Computed values

Formula & Theory & Calculated electronic band gap [eV] \\
\hline
ellisite (Tl$_{3}$AsS$_{3}$) & an optimally tuned hybrid with spin-orbit coupling & 1.76 \\